First-principles data

1. IrGeAs [Pmn2_1, no. 31]: r²SCAN bulk elastic modulus 167 GPa
2. CaMg4Cu2 [P4_2/mnm, no. 136]: r²SCAN mass per unit volume 3.00 g cm⁻³, energy above the convex hull of competing phases 58 meV/atom, cohesive energy 2.45 eV/atom, Fermi-level density of states 0.39 per eV per atom
3. DyTiSbO6 [P312, no. 149]: HSE06 lattice thermal conductivity (LTC) along the highest-LTC direction, HSE06-BTE, 300 K 7.66 W/(m·K)
4. wurtzite-derived Mg2SbN3: strained cells' levels (r2SCAN, without spin-orbit coupling) valence-band deformation potential 3.1 eV
5. BeCdSn2P4 [I-4]: r2SCAN's bands fitted to HSE06's (with spin-orbit coupling) SOC-included HSE06 gap of the input bands 1.57 eV
6. TbDy2Pd [Pnma, no. 62]: r²SCAN mass per unit volume 8.89 g cm⁻³, energy above the convex hull of competing phases -1 meV/atom, Fermi-level density of states 0.95 per eV per atom
7. Ti2PtGa [I4/mmm, no. 139], (1 0 0) surface: r²SCAN vacuum work function 3.95 eV
8. Y3Sb5O12 [I-43m]: HSE06 formation enthalpy -2.27 eV/atom
9. AlS (aluminum monosulfide) [R3m, no. 160]: HSE06+D3 HSE06 maximum zone-center phonon frequency without the non-analytical term correction 520 cm^-1, HSE06-calculated scattering efficiency S of the strongest Raman band above 50 cm⁻¹ 1807.3 10⁻⁹ per cm and steradian, area of the dominant Raman line normalised to that of the whole spectrum, from the HSE06 hybrid functional 78 %, sum of HSE06 scattering efficiencies of all Raman peaks above 50 cm⁻¹ excluding longitudinal optical phonons 2322.8 10⁻⁹ per cm and steradian, position of the strongest Raman peak (HSE06) 219 cm^-1
10. EuGd2Se4 [I-42d, no. 122]: r²SCAN bulk elastic modulus 60 GPa
11. Cu2ZnSiTe4 [I-4]: r²SCAN average volume per atom 26.6 Å³/atom
12. Er2SiBr2 [P-3m1, no. 164]: HSE06+D3 average volume per atom 26.7 Å³/atom
13. A15 Zr3Sn, (2 1 0) surface: r²SCAN vacuum work function 3.81 eV
14. ordered Mg0.8Zn0.2Se [R3m, no. 160]: Boltzmann equation in r2SCAN+rVV10 coherence fraction κC/(κP + κC) at 300 K from r2SCAN BTE calculations 0.98 %, lattice thermal conductivity anisotropy ratio κ_max/κ_min at 300 K (BTE, r2SCAN) 1.40, lattice thermal conductivity along the least conductive direction at 300 K (BTE, r2SCAN) 10.75 W/(m·K), average phonon linewidth-to-frequency ratio at 300 K from the Boltzmann transport equation with r2SCAN 0.74 %, r2SCAN BTE lattice thermal conductivity at 300 K, averaged over x, y and z 13.62 W/(m·K), average lattice thermal conductivity at 300 K for a grain size of 20 nm (r2SCAN+rVV10) 3.75 W/(m·K)
15. Sc2Sn2O7 [P2_1/c, no. 14]: r²SCAN formation enthalpy -2.60 eV/atom
16. Al4SnSb2Se [I-42m, no. 121]: strained cells' levels (r2SCAN, without spin-orbit coupling) valence-band deformation potential 1.3 eV
17. SrCdCl4 [I41/a]: r²SCAN average volume per atom 27.2 Å³/atom
18. Pt2Cu [P-3m1, no. 164]: r²SCAN mass per unit volume 17.69 g cm⁻³, energy above the convex hull of competing phases 33 meV/atom, cohesive energy 5.21 eV/atom, Fermi-level density of states 0.98 per eV per atom
19. GdCuSi2 [Cmcm, no. 63]: r²SCAN maximum on-site magnetic moment 7.08 μB, saturation magnetisation μ_0M_s 0.00 T, abs(P(EF)) 0.00 %, magnetic energy difference ΔE = E_other − EFM (lowest-energy other order) -20 meV per magnetic atom
20. AgZnGaSe3 [C2221], temperature: 900, bands: hse06, carriers: electrons, doping: 19: r2SCAN's bands fitted to HSE06's (with spin-orbit coupling) SOC-included HSE06 gap of the input bands 1.49 eV
21. Nb2Se9 [P-1]: strained cells' levels (r2SCAN, without spin-orbit coupling) electron DP constant 1.3 eV
22. Bi3AlS6 [Cmc2_1, no. 36]: r2SCAN+rVV10 LTC in the direction of easiest heat flow at 300 K from the phonon Boltzmann equation at the r2SCAN level 0.76 W/(m·K)
23. CsAg6Cl12 [R-3, no. 148]: r2SCAN+rVV10 mass per unit volume 4.32 g cm⁻³, energy above the convex hull of competing phases 26 meV/atom, cohesive energy 2.66 eV/atom, Fermi-level density of states 0.53 per eV per atom
24. Li3Ba4H10 [I4/mmm, no. 139]: r²SCAN photon-energy span of the hyperbolic band 0.32 eV, C* 6, lightness index L* 41, a* (CIE 1976 L*a*b*) 6, CIE 1976 colour parameter b* 2, flat-surface solar absorptance 83 %